Compound	Space group	Method	Remark	Bulk elastic modulus [GPa]
MoBiF6	R-3	PET-OMat-S (machine-learned potential)	doubtful: it relaxed to a cell whose proportions differ from the given one's by over 8%	6